First-principles data

## 10-cation-layer free-standing (110) slab of NaCl-type MgO (Fm-3m), 2×2 cell, with 1 × (3 O replaced by 2 N) on each face per 50 Å² cell
r2SCAN+rVV10 results
remark: not checked against measurements
average bond length of 6-fold coordinated surface N: 2.12 Å
Bader partial charge averaged over surface nitrogen atoms bridging 6 cations: -2.33 e
average bond length of 3-fold coordinated surface O: 2.04 Å
Bader partial charge averaged over surface oxygen atoms bridging 3 cations: -1.66 e
average bond length of 4-fold coordinated surface O: 1.99 Å
Bader partial charge averaged over surface oxygen atoms bridging 4 cations: -1.64 e